Q: What does r²SCAN-L give for an In dopant on a Cd site (In_Cd) (site 2 of 4) in Cd4GeSe6 (Cc) (1-in-16 replacement) (remark: doubtful: it includes the strain energy of another functional's geometry)?
A: The substitution energy E_sub is 0.7 eV.

Q: What does r²SCAN give for a Sc dopant on an In site (Sc_In) in InNi3N (Pm-3m) (1-in-8 replacement)?
A: The substitution energy E_sub is -0.9 eV.